First-principles data

According to r2SCAN meta-GGA, an O atom (bonded to 2 In and 2 Zn; 3.42 Å from the defect) at an O vacancy holding two H (charge +2; as one H on metal and a hydroxyl; the missing O was bonded to 1 In, 1 Ga and 1 Zn; nearest metals Ga at 1.6 Å, Zn at 2.0 Å, Zn at 3.0 Å, In at 3.0 Å and In at 3.6 Å) in amorphous InGaZnO4 of low density (5.24 g/cm³) (remark: such values missed their lab check; a learned potential made the glass) has a quadrupole coupling C_Q of ¹⁷O of -1.68 MHz and a field-gradient asymmetry η of 0.40.
At the HSE06 + Boltzmann transport with a constant relaxation time level, molybdenum nickel boride in Immm (r2SCAN-relaxed structure, a < b < c) (remark: the same calculation in r2SCAN missed its lab check on Hall coefficients for a constant mean free path) shows an ordinary weak-field Hall coefficient at 295 K (negative if electron-like) (field along a) of 1.78 ×10⁻¹⁰ m³/C, an ordinary weak-field Hall coefficient at 295 K (negative if electron-like) (field along b) of -5.94 ×10⁻¹⁰ m³/C, an ordinary weak-field Hall coefficient at 295 K (negative if electron-like) (field along c) of 3.38 ×10⁻¹⁰ m³/C and an ordinary weak-field Hall coefficient at 295 K (negative if electron-like) (averaged over directions) of -0.260 ×10⁻¹⁰ m³/C.
According to r2SCAN meta-GGA, an In atom (bonded to 6 O; 3.08 Å from the defect) at interstitial H (charge -1; as H on metal; nearest metals Ga at 1.8 Å, In at 2.0 Å, Zn at 2.4 Å, In at 2.5 Å and Ga at 2.8 Å) in amorphous In-Ga-Zn oxide (In:Ga:Zn = 3:2:1) (remark: not checked against measurements; a learned potential made the glass; usually not the lowest form at this charge; includes a lasting rearrangement of the glass; without the cell's charged background, about 0.2 eV higher per unit of positive charge; with the core hole its sign may differ) has an initial-state In 1s binding-energy shift (relative to its element's mean in the defect-free film) of 0.06 eV and an initial-state In 1s binding-energy shift (relative to the same atom without the defect) of -0.10 eV.
At the RPBE-D3//r²SCAN+rVV10 level, CH₄/hydroxylated m-HfO₂(001), bridging OH density 7.6 nm⁻² (coverage 0.95 × 10¹⁴ cm⁻², molecular state) (remark: not checked against measurements) shows an adsorption energy (negative if bound) of -0.24 eV.